First-principles data

Formula	Space group	Functional	Result
Sc₅CS₄	I4/mmm, #139	DFT-r2SCAN	absorption cross section per particle volume (C_abs/V) for a small sphere immersed in water, 400 to 700 nm 20 μm²/μm³; absorption cross section per particle volume (C_abs/V) for a small sphere immersed in water, 700 to 1350 nm 20 μm²/μm³
Cu3Ag	P4/nmm	DFT-r2SCAN	L* value 87; CIE 1976 a* coordinate 2; CIELAB b* 6; chroma (C*ab) 6